DFT results

compound; space group; system; method; mean bond length d_C–Si from the defect C to its 3 nearest Si atoms (64-atom host supercell, 1×1×1 k-mesh) [angstrom]
diamond cubic Si; Fd-3m; Au on Si's site next to interstitial C, charge -2, Cs symmetry; PBEsol at r2SCAN's lattice; 1.829